{"formula": "triclinic Zr13Ti2", "sg": "P-1", "xc": "r2SCAN", "elastic constant (C11) [GPa]": 158, "elastic constant (C12) [GPa]": 69.2, "elastic constant (C13) [GPa]": 68.7, "elastic constant (C22) [GPa]": 162, "elastic constant (C23) [GPa]": 67.6, "elastic constant (C33) [GPa]": 159}